Simulation summary

Crystal & System & Functional & Remark & Isotropic hyperfine parameter a of ¹⁸⁹Os [MHz] \\
\hline
cubic indium oxide & Os replacing In, charge +3, spin 1, on the In site with 6 O at a mean 2.19 Å, about C2 symmetry, nucleus: Os with 6 O at 1.85 to 2.08 Å, part of the defect and with the most spin & PBEsol on HSE06 geometries & transition-metal guests' couplings missed their lab check; much of the isotropic part may be the PAW potential's error; the PAW potential made test molecules' isotropic parts too large; the orbital term is left out, and may be large; the isotropic part lacks core polarization & -170 \\